Simulation summary

bare Cu(100), surface Cu atom (bonded to 8 Cu, and to Cl of the adsorbate; 0.1 Å above the adsorbate-free surface's top heavy atom; one of 4 alike) beside adsorbed atomic Cl, coverage 0.99 per nm²
functional: PBEsol ΔSCF on r²SCAN+rVV10 geometries
core-level Cu 2p3/2 binding energy (from the Fermi level, calibrated to one measured line): 932.51 eV
core-level Cu 2p3/2 binding-energy shift (relative to the substrate's own line): -0.30 eV